Calculated properties

| formula | space group | case | theory | remark | result | observed |
|---|---|---|---|---|---|---|
| GeSiO4 | I41md | (110) surface, 8.6 Å film | HSE06@PBE | - | calculated smallest direct gap 4.874 eV | - |
| chalcopyrite CuGaS2 | - | neutral interstitial hydrogen atom (H_i), 32-atom host supercell | DFT-PBEsol | doubtful: the moment doesn't fit the electron count, so bands are partly filled on this k-mesh | calculated widest gap near the Fermi level 0.230 eV; calculated gap between filled and empty levels 0.000 eV | undoped CuGaS2 (chalcopyrite, I-42d): band gap 2.43 eV (direct) |